Relaxed structures from a DFT study of S on Nb's site at the 1/2⟨111⟩ edge dislocation in Nb (Im-3m)

They can include metastable forms and reference structures, such as a clean host or a free molecule. Learned potentials proposed many of the starting structures, and made any amorphous part.

The defect in the dipole's cell (Nb413S), relaxed in PBEsol with the first 235 atoms held:
414
Lattice="32.6508 0 0 0.5205 27.8185 -2.6723 0 0 8.0168" pbc="T T T"
Nb 3.41 17.716 -1.375
Nb 6.192 17.789 -1.361
Nb 11.879 22.409 -1.353
Nb 14.924 26.809 -1.356
Nb 11.954 26.943 -1.353
Nb 9.033 27.004 -1.351
Nb 8.995 17.804 -1.336
Nb 11.789 17.762 -1.32
Nb 3.279 22.367 -1.34
Nb 6.155 22.422 -1.344
Nb 9.017 22.437 -1.348
Nb 32.827 26.71 -1.335
Nb 3.171 26.859 -1.346
Nb 6.121 26.969 -1.348
Nb 3.302 5.685 -0.053
Nb 6.39 5.885 -0.086
Nb 30.233 0.993 -0.014
Nb 0.581 1.146 -0.026
Nb 15.481 1.141 0.003
Nb 3.584 1.307 -0.032
Nb 12.477 1.31 0.004
Nb 6.557 1.438 -0.029
Nb 9.505 1.443 -0.002
Nb 21.5 5.403 -0.008
Nb 24.36 5.384 -0.013
Nb 27.224 5.407 -0.016
Nb 18.624 5.462 0.002
Nb 30.104 5.469 -0.021
Nb 0.351 5.561 -0.037
Nb 15.724 5.557 0.021
Nb 12.765 5.692 0.037
Nb 16.091 10.279 -0.03
Nb 32.67 10.267 0.012
Nb 2.693 10.448 0
Nb 13.425 10.468 -0.014
Nb 5.356 10.669 -0.003
Nb 10.761 10.688 -0.009
Nb 8.059 10.792 -0.005
Nb 2.559 15.285 -0.034
Nb 13.566 15.306 0.016
Nb 5.293 15.411 -0.029
Nb 10.831 15.423 0.014
Nb 8.061 15.461 -0.008
Nb 5.227 20.105 -0.019
Nb 8.063 20.132 -0.009
Nb 10.899 20.116 -0.001
Nb 2.25 24.59 0.007
Nb 13.863 24.626 -0.031
Nb 5.172 24.683 -0.001
Nb 8.065 24.728 -0.011
Nb 10.952 24.707 -0.021
Nb 9.659 5.895 0.06
Nb 4.67 8.166 1.25
Nb 7.227 8.385 1.241
Nb 20.5 3.145 1.339
Nb 23.394 3.094 1.328
Nb 26.281 3.11 1.319
Nb 17.57 3.249 1.349
Nb 29.187 3.184 1.31
Nb 32.135 3.3 1.299
Nb 2.482 3.455 1.286
Nb 5.515 3.633 1.29
Nb 8.533 3.694 1.328
Nb 20.587 7.726 1.312
Nb 23.418 7.691 1.316
Nb 26.255 7.699 1.328
Nb 29.085 7.746 1.334
Nb 17.778 7.8 1.318
Nb 31.895 7.833 1.331
Nb 15.009 7.916 1.344
Nb 2.006 7.959 1.305
Nb 1.711 12.812 1.332
Nb 4.395 12.996 1.317
Nb 12.624 12.958 1.338
Nb 7.131 13.103 1.322
Nb 9.905 13.091 1.343
Nb 4.333 17.747 1.3
Nb 7.125 17.8 1.319
Nb 9.928 17.796 1.343
Nb 4.239 22.39 1.33
Nb 7.11 22.431 1.327
Nb 9.97 22.432 1.323
Nb 12.837 22.391 1.317
Nb 1.178 26.762 1.334
Nb 15.924 26.755 1.314
Nb 4.16 26.903 1.324
Nb 12.938 26.906 1.319
Nb 7.095 26.991 1.324
Nb 10.002 26.994 1.32
Nb 14.587 3.4 1.363
Nb 11.556 3.588 1.361
Nb 12.324 8.103 1.392
Nb 9.76 8.363 1.449
Nb 12.713 17.734 1.354
Nb 1.583 1.199 2.643
Nb 4.579 1.356 2.639
Nb 7.54 1.46 2.65
Nb 31.067 5.497 2.647
Nb 1.327 5.598 2.631
Nb 4.307 5.744 2.611
Nb 7.445 5.911 2.619
Nb 16.988 10.227 2.637
Nb 3.465 15.334 2.638
Nb 6.213 15.436 2.649
Nb 3.344 20.066 2.65
Nb 11.918 24.685 2.648
Nb 31.23 1.042 2.654
Nb 16.484 1.085 2.673
Nb 13.477 1.254 2.675
Nb 10.491 1.409 2.674
Nb 19.585 5.438 2.669
Nb 22.454 5.392 2.662
Nb 25.314 5.388 2.658
Nb 28.182 5.424 2.655
Nb 16.697 5.521 2.687
Nb 13.761 5.641 2.702
Nb 10.708 5.841 2.738
Nb 0.913 10.322 2.68
Nb 14.311 10.4 2.653
Nb 3.578 10.52 2.668
Nb 11.655 10.622 2.663
Nb 6.257 10.727 2.669
Nb 8.96 10.781 2.669
Nb 11.748 15.392 2.689
Nb 8.987 15.458 2.673
Nb 6.172 20.118 2.656
Nb 9.008 20.131 2.667
Nb 11.842 20.102 2.672
Nb 3.228 24.626 2.676
Nb 6.139 24.705 2.668
Nb 9.026 24.729 2.659
Nb 5.519 8.267 3.889
Nb 21.468 3.121 4.008
Nb 24.356 3.092 3.997
Nb 27.246 3.13 3.988
Nb 18.552 3.208 4.018
Nb 30.165 3.218 3.98
Nb 0.478 3.348 3.967
Nb 15.587 3.345 4.031
Nb 3.492 3.516 3.958
Nb 12.568 3.525 4.036
Nb 6.523 3.672 3.973
Nb 9.539 3.677 4.014
Nb 21.529 7.71 3.985
Nb 24.364 7.689 3.992
Nb 27.2 7.711 4.003
Nb 18.711 7.77 3.987
Nb 30.025 7.771 4.008
Nb 0.172 7.871 3.996
Nb 15.926 7.873 4.006
Nb 2.905 8.016 3.965
Nb 13.208 8.029 4.043
Nb 8.07 8.384 3.988
Nb 2.602 12.876 4
Nb 13.518 12.897 4.004
Nb 5.299 13.046 3.986
Nb 8.057 13.111 4.001
Nb 10.819 13.059 4.019
Nb 5.261 17.772 3.977
Nb 8.06 17.805 4
Nb 10.86 17.782 4.021
Nb 5.198 22.408 4.001
Nb 8.063 22.436 3.999
Nb 10.923 22.423 3.994
Nb 2.176 26.812 4.002
Nb 5.144 26.94 3.997
Nb 13.928 26.86 3.991
Nb 8.065 27.003 3.995
Nb 10.976 26.972 3.992
Nb 10.613 8.295 4.126
Nb 17.484 1.03 5.343
Nb 32.231 1.093 5.322
Nb 14.479 1.197 5.348
Nb 2.585 1.254 5.315
Nb 5.571 1.402 5.312
Nb 11.483 1.362 5.349
Nb 8.523 1.462 5.334
Nb 20.543 5.418 5.339
Nb 23.407 5.386 5.333
Nb 26.268 5.395 5.329
Nb 29.142 5.445 5.326
Nb 32.032 5.528 5.313
Nb 2.31 5.639 5.299
Nb 5.342 5.82 5.266
Nb 15.199 10.337 5.321
Nb 1.804 10.383 5.349
Nb 12.541 10.544 5.335
Nb 4.464 10.599 5.34
Nb 9.86 10.743 5.339
Nb 7.158 10.771 5.339
Nb 4.376 15.377 5.312
Nb 7.136 15.454 5.328
Nb 4.285 20.088 5.324
Nb 7.117 20.128 5.332
Nb 9.954 20.126 5.343
Nb 12.782 20.083 5.344
Nb 4.203 24.656 5.346
Nb 7.102 24.72 5.337
Nb 9.988 24.722 5.328
Nb 12.888 24.658 5.317
Nb 17.661 5.49 5.352
Nb 14.746 5.596 5.37
Nb 11.752 5.76 5.393
Nb 8.58 5.912 5.356
Nb 31.768 10.217 5.36
Nb 9.91 15.445 5.353
Nb 12.66 15.353 5.362
Nb 31.147 3.257 6.648
Nb 1.477 3.4 6.634
Nb 4.504 3.579 6.631
Nb 3.794 8.084 6.621
Nb 6.368 8.347 6.551
Nb 22.432 3.104 6.676
Nb 25.318 3.097 6.667
Nb 19.529 3.174 6.687
Nb 28.215 3.155 6.657
Nb 16.581 3.294 6.699
Nb 13.58 3.459 6.709
Nb 10.547 3.64 6.699
Nb 7.53 3.692 6.659
Nb 19.647 7.746 6.658
Nb 22.473 7.699 6.658
Nb 25.31 7.691 6.669
Nb 28.143 7.726 6.677
Nb 16.848 7.834 6.669
Nb 30.961 7.8 6.679
Nb 1.093 7.912 6.66
Nb 14.101 7.968 6.701
Nb 8.903 8.386 6.742
Nb 14.409 12.833 6.669
Nb 3.497 12.938 6.667
Nb 11.725 13.014 6.689
Nb 6.211 13.083 6.66
Nb 8.982 13.107 6.681
Nb 11.458 8.194 6.768
Nb 25.268 17.078 -1.355
Nb 27.962 17.247 -1.36
Nb 30.62 17.431 -1.374
Nb 0.665 17.589 -1.378
Nb 20.629 22.078 -1.376
Nb 17.658 22.241 -1.373
Nb 14.754 22.341 -1.361
Nb 20.944 26.46 -1.362
Nb 17.937 26.64 -1.36
Nb 22.573 17.116 -1.344
Nb 19.928 17.335 -1.332
Nb 17.258 17.512 -1.323
Nb 14.547 17.659 -1.316
Nb 23.841 21.791 -1.347
Nb 27.12 21.99 -1.302
Nb 30.128 22.159 -1.324
Nb 33.043 22.281 -1.336
Nb 23.899 26.332 -1.349
Nb 26.829 26.39 -1.329
Nb 29.815 26.548 -1.328
Nb 21.995 19.63 -0.088
Nb 21.446 0.846 -0.002
Nb 24.351 0.807 -0.01
Nb 27.264 0.862 -0.011
Nb 18.487 0.976 -0.002
Nb 24.371 10.021 -0.018
Nb 27.171 10.046 0.004
Nb 18.806 10.144 -0.039
Nb 21.573 10.05 -0.037
Nb 29.944 10.136 0.013
Nb 24.378 14.724 -0.018
Nb 21.634 14.806 -0.021
Nb 27.127 14.793 -0.013
Nb 29.826 14.944 -0.022
Nb 18.941 14.965 -0.009
Nb 16.263 15.143 0.007
Nb 32.508 15.119 -0.032
S 24.384 19.139 -0.018
Nb 19.254 19.824 -0.028
Nb 29.516 19.796 0
Nb 32.244 19.937 -0.023
Nb 2.402 20.036 -0.025
Nb 16.525 19.965 -0.004
Nb 13.722 20.058 0
Nb 22.884 24.097 -0.038
Nb 25.873 24.084 0.016
Nb 19.838 24.311 -0.044
Nb 28.915 24.28 0.022
Nb 16.82 24.497 -0.04
Nb 31.935 24.459 0.017
Nb 26.778 19.609 0.058
Nb 23.447 12.37 1.309
Nb 26.222 12.39 1.33
Nb 20.691 12.451 1.298
Nb 28.975 12.483 1.339
Nb 17.981 12.595 1.308
Nb 31.681 12.636 1.336
Nb 15.303 12.774 1.32
Nb 23.496 17.084 1.321
Nb 26.194 17.101 1.31
Nb 20.806 17.269 1.326
Nb 28.843 17.311 1.3
Nb 18.152 17.456 1.344
Nb 31.516 17.485 1.295
Nb 1.576 17.635 1.292
Nb 24.904 21.786 1.313
Nb 21.634 22.01 1.272
Nb 18.632 22.19 1.296
Nb 31.102 22.21 1.346
Nb 1.357 22.31 1.335
Nb 15.719 22.312 1.308
Nb 24.865 26.329 1.332
Nb 21.932 26.409 1.314
Nb 27.814 26.436 1.346
Nb 18.939 26.584 1.311
Nb 30.816 26.602 1.341
Nb 15.459 17.615 1.353
Nb 28.124 22.053 1.35
Nb 22.501 10.033 2.641
Nb 19.721 10.102 2.633
Nb 30.726 14.998 2.647
Nb 0.753 15.177 2.64
Nb 22.71 19.504 2.555
Nb 20.147 19.759 2.622
Nb 0.535 19.972 2.646
Nb 23.882 24.072 2.649
Nb 20.856 24.241 2.637
Nb 17.823 24.439 2.628
Nb 14.843 24.589 2.639
Nb 22.418 0.821 2.669
Nb 25.317 0.812 2.66
Nb 19.479 0.926 2.67
Nb 28.247 0.901 2.66
Nb 25.305 10.02 2.662
Nb 28.1 10.068 2.68
Nb 30.858 10.174 2.685
Nb 22.525 14.724 2.661
Nb 25.296 14.726 2.655
Nb 28.04 14.828 2.656
Nb 19.83 14.897 2.66
Nb 17.154 15.079 2.674
Nb 14.47 15.257 2.686
Nb 25.219 19.384 2.704
Nb 27.752 19.654 2.695
Nb 30.423 19.848 2.657
Nb 17.43 19.925 2.667
Nb 14.653 20.03 2.672
Nb 26.878 24.146 2.678
Nb 29.924 24.347 2.694
Nb 32.928 24.507 2.685
Nb 21.604 12.409 3.976
Nb 24.375 12.36 3.99
Nb 27.148 12.401 4.006
Nb 18.877 12.54 3.977
Nb 29.881 12.526 4.011
Nb 16.192 12.712 3.988
Nb 32.575 12.693 4.007
Nb 24.381 17.021 3.992
Nb 21.695 17.176 3.996
Nb 27.072 17.158 3.987
Nb 19.037 17.391 4.015
Nb 29.735 17.365 3.973
Nb 32.413 17.539 3.967
Nb 16.362 17.564 4.023
Nb 2.488 17.678 3.966
Nb 13.635 17.699 4.028
Nb 22.732 21.919 3.969
Nb 26.013 21.903 4.017
Nb 19.635 22.146 3.973
Nb 29.121 22.117 4.017
Nb 32.076 22.245 4.011
Nb 2.318 22.34 4.004
Nb 16.685 22.277 3.978
Nb 13.797 22.368 3.987
Nb 22.916 26.366 3.991
Nb 25.849 26.354 4.009
Nb 19.94 26.526 3.982
Nb 28.816 26.495 4.018
Nb 16.929 26.699 3.984
Nb 31.823 26.657 4.012
Nb 23.385 0.81 5.339
Nb 26.287 0.832 5.332
Nb 20.466 0.883 5.34
Nb 29.235 0.945 5.331
Nb 23.437 10.022 5.32
Nb 26.242 10.03 5.342
Nb 20.646 10.073 5.306
Nb 17.894 10.184 5.308
Nb 23.461 14.731 5.326
Nb 26.233 14.715 5.321
Nb 20.723 14.844 5.327
Nb 28.934 14.878 5.325
Nb 18.043 15.02 5.342
Nb 31.616 15.056 5.317
Nb 1.652 15.235 5.311
Nb 23.56 19.394 5.272
Nb 21.024 19.683 5.293
Nb 18.347 19.877 5.332
Nb 31.341 19.897 5.322
Nb 1.468 20.005 5.319
Nb 15.586 19.999 5.344
Nb 24.874 24.067 5.345
Nb 21.876 24.165 5.315
Nb 18.828 24.381 5.299
Nb 15.83 24.546 5.308
Nb 29.026 10.096 5.356
Nb 15.369 15.2 5.355
Nb 26.067 19.485 5.428
Nb 28.627 19.73 5.368
Nb 27.898 24.214 5.357
Nb 30.932 24.402 5.364
Nb 1.266 24.551 5.353
Nb 19.781 12.496 6.646
Nb 22.528 12.395 6.651
Nb 25.301 12.367 6.671
Nb 28.062 12.441 6.686
Nb 30.781 12.578 6.683
Nb 17.084 12.654 6.657
Nb 0.816 12.756 6.678

The defect in the dipole's cell (Nb413S), relaxed in PBEsol with the first 234 atoms held:
414
Lattice="32.6508 0 0 0.5205 27.8185 -2.6723 0 0 8.0168" pbc="T T T"
Nb 6.192 17.789 -1.361
Nb 11.879 22.409 -1.353
Nb 14.924 26.809 -1.356
Nb 11.954 26.943 -1.353
Nb 9.033 27.004 -1.351
Nb 8.995 17.804 -1.336
Nb 11.789 17.762 -1.32
Nb 6.155 22.422 -1.344
Nb 9.017 22.437 -1.348
Nb 3.171 26.859 -1.346
Nb 6.121 26.969 -1.348
Nb 3.302 5.685 -0.053
Nb 6.39 5.885 -0.086
Nb 18.482 0.978 -0.004
Nb 0.581 1.146 -0.026
Nb 15.481 1.141 0.003
Nb 3.584 1.307 -0.032
Nb 12.477 1.31 0.004
Nb 6.557 1.438 -0.029
Nb 9.505 1.443 -0.002
Nb 21.5 5.403 -0.008
Nb 24.36 5.384 -0.013
Nb 27.224 5.407 -0.016
Nb 18.624 5.462 0.002
Nb 30.104 5.469 -0.021
Nb 0.351 5.561 -0.037
Nb 15.724 5.557 0.021
Nb 12.765 5.692 0.037
Nb 16.091 10.279 -0.03
Nb 32.67 10.267 0.012
Nb 2.693 10.448 0
Nb 13.425 10.468 -0.014
Nb 5.356 10.669 -0.003
Nb 10.761 10.688 -0.009
Nb 8.059 10.792 -0.005
Nb 13.566 15.306 0.016
Nb 5.293 15.411 -0.029
Nb 10.831 15.423 0.014
Nb 8.061 15.461 -0.008
Nb 5.227 20.105 -0.019
Nb 8.063 20.132 -0.009
Nb 10.899 20.116 -0.001
Nb 13.72 20.061 -0.001
Nb 13.863 24.626 -0.031
Nb 5.172 24.683 -0.001
Nb 8.065 24.728 -0.011
Nb 10.952 24.707 -0.021
Nb 9.659 5.895 0.06
Nb 4.67 8.166 1.25
Nb 7.227 8.385 1.241
Nb 20.5 3.145 1.339
Nb 23.394 3.094 1.328
Nb 26.281 3.11 1.319
Nb 17.57 3.249 1.349
Nb 29.187 3.184 1.31
Nb 32.135 3.3 1.299
Nb 2.482 3.455 1.286
Nb 5.515 3.633 1.29
Nb 8.533 3.694 1.328
Nb 20.587 7.726 1.312
Nb 23.418 7.691 1.316
Nb 26.255 7.699 1.328
Nb 29.085 7.746 1.334
Nb 17.778 7.8 1.318
Nb 31.895 7.833 1.331
Nb 15.009 7.916 1.344
Nb 2.006 7.959 1.305
Nb 15.299 12.77 1.318
Nb 4.395 12.996 1.317
Nb 12.624 12.958 1.338
Nb 7.131 13.103 1.322
Nb 9.905 13.091 1.343
Nb 4.333 17.747 1.3
Nb 7.125 17.8 1.319
Nb 9.928 17.796 1.343
Nb 4.239 22.39 1.33
Nb 7.11 22.431 1.327
Nb 9.97 22.432 1.323
Nb 12.837 22.391 1.317
Nb 1.178 26.762 1.334
Nb 15.924 26.755 1.314
Nb 4.16 26.903 1.324
Nb 12.938 26.906 1.319
Nb 7.095 26.991 1.324
Nb 10.002 26.994 1.32
Nb 14.587 3.4 1.363
Nb 11.556 3.588 1.361
Nb 12.324 8.103 1.392
Nb 9.76 8.363 1.449
Nb 12.713 17.734 1.354
Nb 1.583 1.199 2.643
Nb 4.579 1.356 2.639
Nb 7.54 1.46 2.65
Nb 31.067 5.497 2.647
Nb 1.327 5.598 2.631
Nb 4.307 5.744 2.611
Nb 7.445 5.911 2.619
Nb 16.988 10.227 2.637
Nb 3.465 15.334 2.638
Nb 6.213 15.436 2.649
Nb 14.843 24.587 2.638
Nb 11.918 24.685 2.648
Nb 31.23 1.042 2.654
Nb 16.484 1.085 2.673
Nb 13.477 1.254 2.675
Nb 10.491 1.409 2.674
Nb 19.585 5.438 2.669
Nb 22.454 5.392 2.662
Nb 25.314 5.388 2.658
Nb 28.182 5.424 2.655
Nb 16.697 5.521 2.687
Nb 13.761 5.641 2.702
Nb 10.708 5.841 2.738
Nb 0.913 10.322 2.68
Nb 14.311 10.4 2.653
Nb 3.578 10.52 2.668
Nb 11.655 10.622 2.663
Nb 6.257 10.727 2.669
Nb 8.96 10.781 2.669
Nb 14.467 15.253 2.684
Nb 11.748 15.392 2.689
Nb 8.987 15.458 2.673
Nb 6.172 20.118 2.656
Nb 9.008 20.131 2.667
Nb 11.842 20.102 2.672
Nb 3.228 24.626 2.676
Nb 6.139 24.705 2.668
Nb 9.026 24.729 2.659
Nb 5.519 8.267 3.889
Nb 21.468 3.121 4.008
Nb 24.356 3.092 3.997
Nb 27.246 3.13 3.988
Nb 18.552 3.208 4.018
Nb 30.165 3.218 3.98
Nb 0.478 3.348 3.967
Nb 15.587 3.345 4.031
Nb 3.492 3.516 3.958
Nb 12.568 3.525 4.036
Nb 6.523 3.672 3.973
Nb 9.539 3.677 4.014
Nb 21.529 7.71 3.985
Nb 24.364 7.689 3.992
Nb 27.2 7.711 4.003
Nb 18.711 7.77 3.987
Nb 30.025 7.771 4.008
Nb 0.172 7.871 3.996
Nb 15.926 7.873 4.006
Nb 2.905 8.016 3.965
Nb 13.208 8.029 4.043
Nb 8.07 8.384 3.988
Nb 2.602 12.876 4
Nb 13.518 12.897 4.004
Nb 5.299 13.046 3.986
Nb 8.057 13.111 4.001
Nb 10.819 13.059 4.019
Nb 13.632 17.699 4.026
Nb 5.261 17.772 3.977
Nb 8.06 17.805 4
Nb 10.86 17.782 4.021
Nb 5.198 22.408 4.001
Nb 8.063 22.436 3.999
Nb 10.923 22.423 3.994
Nb 13.797 22.369 3.985
Nb 2.176 26.812 4.002
Nb 5.144 26.94 3.997
Nb 13.928 26.86 3.991
Nb 8.065 27.003 3.995
Nb 10.976 26.972 3.992
Nb 10.613 8.295 4.126
Nb 17.484 1.03 5.343
Nb 32.231 1.093 5.322
Nb 14.479 1.197 5.348
Nb 2.585 1.254 5.315
Nb 5.571 1.402 5.312
Nb 11.483 1.362 5.349
Nb 8.523 1.462 5.334
Nb 20.543 5.418 5.339
Nb 23.407 5.386 5.333
Nb 26.268 5.395 5.329
Nb 29.142 5.445 5.326
Nb 32.032 5.528 5.313
Nb 2.31 5.639 5.299
Nb 5.342 5.82 5.266
Nb 17.893 10.18 5.306
Nb 15.199 10.337 5.321
Nb 1.804 10.383 5.349
Nb 12.541 10.544 5.335
Nb 4.464 10.599 5.34
Nb 9.86 10.743 5.339
Nb 7.158 10.771 5.339
Nb 4.376 15.377 5.312
Nb 7.136 15.454 5.328
Nb 4.285 20.088 5.324
Nb 7.117 20.128 5.332
Nb 9.954 20.126 5.343
Nb 12.782 20.083 5.344
Nb 4.203 24.656 5.346
Nb 7.102 24.72 5.337
Nb 9.988 24.722 5.328
Nb 12.888 24.658 5.317
Nb 17.661 5.49 5.352
Nb 14.746 5.596 5.37
Nb 11.752 5.76 5.393
Nb 8.58 5.912 5.356
Nb 9.91 15.445 5.353
Nb 12.66 15.353 5.362
Nb 31.147 3.257 6.648
Nb 1.477 3.4 6.634
Nb 4.504 3.579 6.631
Nb 3.794 8.084 6.621
Nb 6.368 8.347 6.551
Nb 22.432 3.104 6.676
Nb 25.318 3.097 6.667
Nb 19.529 3.174 6.687
Nb 28.215 3.155 6.657
Nb 16.581 3.294 6.699
Nb 13.58 3.459 6.709
Nb 10.547 3.64 6.699
Nb 7.53 3.692 6.659
Nb 19.647 7.746 6.658
Nb 22.473 7.699 6.658
Nb 25.31 7.691 6.669
Nb 28.143 7.726 6.677
Nb 16.848 7.834 6.669
Nb 30.961 7.8 6.679
Nb 1.093 7.912 6.66
Nb 14.101 7.968 6.701
Nb 8.903 8.386 6.742
Nb 14.409 12.833 6.669
Nb 3.497 12.938 6.667
Nb 11.725 13.014 6.689
Nb 6.211 13.083 6.66
Nb 8.982 13.107 6.681
Nb 11.458 8.194 6.768
Nb 22.607 17.142 -1.365
Nb 30.644 17.411 -1.36
Nb 0.674 17.585 -1.374
Nb 3.409 17.715 -1.377
Nb 23.724 21.899 -1.385
Nb 20.611 22.099 -1.387
Nb 17.653 22.233 -1.375
Nb 14.758 22.336 -1.363
Nb 23.896 26.348 -1.36
Nb 20.929 26.482 -1.37
Nb 17.925 26.646 -1.364
Nb 25.295 17.023 -1.324
Nb 27.982 17.189 -1.334
Nb 19.942 17.339 -1.343
Nb 17.271 17.516 -1.331
Nb 14.554 17.66 -1.32
Nb 27.011 21.944 -1.317
Nb 30.093 22.16 -1.326
Nb 33.041 22.287 -1.335
Nb 3.278 22.37 -1.342
Nb 26.831 26.374 -1.34
Nb 29.807 26.538 -1.331
Nb 32.819 26.708 -1.336
Nb 24.464 19.412 -0.061
Nb 21.928 19.619 -0.085
Nb 19.815 24.33 -0.054
Nb 24.358 0.806 -0.013
Nb 21.447 0.854 -0.01
Nb 27.264 0.856 -0.017
Nb 30.225 0.986 -0.019
Nb 21.57 10.05 -0.033
Nb 24.37 10.02 -0.015
Nb 27.171 10.046 0.006
Nb 18.805 10.143 -0.038
Nb 29.943 10.129 0.017
Nb 24.378 14.725 -0.008
Nb 21.625 14.802 -0.02
Nb 27.136 14.757 0.002
Nb 29.833 14.925 -0.005
Nb 18.938 14.966 -0.007
Nb 16.267 15.145 0.005
Nb 32.513 15.109 -0.022
Nb 2.557 15.284 -0.034
Nb 19.272 19.826 -0.028
Nb 29.558 19.777 0.033
Nb 32.276 19.94 -0.02
Nb 2.409 20.04 -0.025
Nb 16.52 19.958 -0.009
Nb 22.859 24.136 -0.035
Nb 25.857 24.079 0
Nb 28.887 24.258 0.013
Nb 16.813 24.498 -0.043
Nb 31.918 24.451 0.016
Nb 2.246 24.593 0.005
Nb 26.986 19.529 0.097
Nb 23.444 12.38 1.317
Nb 26.217 12.386 1.344
Nb 20.686 12.455 1.303
Nb 17.977 12.599 1.31
Nb 31.677 12.631 1.343
Nb 1.708 12.814 1.333
Nb 23.452 17.064 1.307
Nb 20.829 17.283 1.329
Nb 28.856 17.296 1.33
Nb 18.164 17.458 1.342
Nb 31.53 17.481 1.309
Nb 1.58 17.634 1.296
Nb 24.847 21.791 1.346
Nb 21.62 22.025 1.276
Nb 18.63 22.195 1.289
Nb 31.095 22.205 1.349
Nb 1.356 22.32 1.335
Nb 15.717 22.304 1.304
Nb 24.88 26.326 1.317
Nb 21.93 26.423 1.303
Nb 27.814 26.421 1.338
Nb 18.932 26.588 1.307
Nb 30.809 26.595 1.339
Nb 28.967 12.481 1.351
Nb 26.141 17.159 1.352
Nb 15.461 17.615 1.351
Nb 28.09 22.029 1.377
Nb 22.934 19.569 2.546
Nb 22.5 10.033 2.643
Nb 19.721 10.108 2.634
Nb 0.757 15.173 2.643
Nb 20.191 19.772 2.624
Nb 3.343 20.066 2.649
Nb 23.866 24.074 2.632
Nb 20.826 24.263 2.618
Nb 17.805 24.446 2.624
Nb 22.423 0.824 2.664
Nb 25.324 0.815 2.656
Nb 19.478 0.933 2.666
Nb 28.246 0.894 2.657
Nb 25.302 10.025 2.666
Nb 28.096 10.071 2.683
Nb 30.857 10.176 2.688
Nb 25.283 14.739 2.666
Nb 22.534 14.763 2.658
Nb 28.025 14.84 2.672
Nb 19.837 14.912 2.66
Nb 30.724 14.995 2.659
Nb 17.16 15.088 2.674
Nb 27.703 19.648 2.725
Nb 30.45 19.843 2.674
Nb 17.462 19.92 2.657
Nb 0.531 19.979 2.65
Nb 14.66 20.028 2.67
Nb 26.857 24.113 2.688
Nb 29.904 24.325 2.693
Nb 32.921 24.507 2.685
S 25.324 19.236 2.987
Nb 22.602 21.973 3.929
Nb 21.6 12.417 3.975
Nb 24.366 12.365 3.996
Nb 27.136 12.414 4.015
Nb 18.878 12.544 3.979
Nb 29.879 12.525 4.019
Nb 16.195 12.715 3.989
Nb 32.576 12.691 4.011
Nb 24.399 17.051 4.002
Nb 27.096 17.141 4.001
Nb 21.718 17.22 3.988
Nb 19.06 17.403 4.009
Nb 29.753 17.355 3.982
Nb 32.427 17.534 3.973
Nb 16.371 17.568 4.017
Nb 2.494 17.676 3.966
Nb 25.898 21.798 4.013
Nb 19.601 22.144 3.955
Nb 29.101 22.093 4.021
Nb 2.319 22.346 4.004
Nb 16.683 22.271 3.972
Nb 32.071 22.254 4.017
Nb 25.845 26.337 3.998
Nb 22.915 26.379 3.977
Nb 19.932 26.535 3.976
Nb 28.802 26.473 4.013
Nb 16.922 26.703 3.983
Nb 31.811 26.652 4.009
Nb 23.645 19.48 5.206
Nb 23.393 0.808 5.335
Nb 26.292 0.828 5.326
Nb 20.465 0.889 5.337
Nb 29.233 0.938 5.327
Nb 23.432 10.023 5.322
Nb 26.237 10.028 5.344
Nb 20.641 10.072 5.308
Nb 23.436 14.7 5.343
Nb 26.212 14.741 5.343
Nb 20.73 14.849 5.33
Nb 28.943 14.865 5.339
Nb 18.051 15.025 5.341
Nb 31.623 15.047 5.326
Nb 1.655 15.229 5.313
Nb 21.071 19.705 5.265
Nb 18.364 19.879 5.323
Nb 31.356 19.892 5.334
Nb 1.473 20.011 5.319
Nb 15.591 19.994 5.338
Nb 24.863 24.075 5.321
Nb 21.841 24.2 5.302
Nb 27.865 24.18 5.348
Nb 18.81 24.388 5.293
Nb 15.824 24.545 5.307
Nb 29.022 10.095 5.358
Nb 31.766 10.218 5.359
Nb 15.371 15.204 5.352
Nb 28.686 19.7 5.378
Nb 30.913 24.395 5.362
Nb 1.26 24.553 5.353
Nb 26.159 19.395 5.453
Nb 22.518 12.383 6.655
Nb 25.296 12.366 6.679
Nb 28.059 12.429 6.69
Nb 19.78 12.496 6.651
Nb 30.781 12.571 6.691
Nb 17.085 12.655 6.657
Nb 0.817 12.75 6.681
